Calculated properties

Ba3Sr [Fm-3m], neutral Ba vacancy (next to 8 Ba), 32-atom cell, Ba-rich / PET-OMat-S (machine-learned potential) / formation energy: 0.7 eV
pyrite-type ruthenium(IV) sulfide [Pa-3, No. 205], neutral S vacancy defect, 24-atom simulation cell, Ru-rich chemical potentials / LDA (remark: doubtful: it includes the strain energy of another functional's geometry) / formation energy: 3.3 eV